DFT results

At the r2SCAN level, CaNpZr2O8 (space group Cmmm) shows a m_e*[010] of 17 m0, an electron mass parallel to the c-axis of 24 m0 and an electron effective mass along a of 25 m0.
According to r2SCAN, PuNi4 (space group C2/m) has a mean Bader basin volume V_Bader of Pu of 18.5 Å^3 and a mean Bader basin volume V_Bader of Ni of 12.3 Å^3.